At the r2SCAN+rVV10 level, the reaction GaCl3 → GaCl2* + Cl* at a full inhibitor layer of (dimethylamino)trimethylsilane (bound by SiMe3(NMe2) + H* → SiC3H9* + C2H7N; 2.5 per nm²) on amorphous HfO2 with 6.7 OH per nm² (1.19 nm² cell) (remark: one patch of a glass that a learned potential made) shows a transition-state Bader charge of the reacting Hf atom of 2.70 e, a transition-state Bader charge of the reacting O atom of -1.29 e, a transition-state Bader charge of the reacting Ga atom of 1.80 e and a transition-state Bader charge of the reacting Cl atom of -0.73 e.